Calculations on Co1 Fe2 Mn1 Ni2 Pd2 Pt4 in Pm with OFR2 (remark: doubtful: it includes the strain energy of another functional's geometry) yield an energy of mixing from MnCoFe6Pd2Ni2 and MnCoPt6Pd2Ni2 in the Pm structure of -27.95 meV/atom.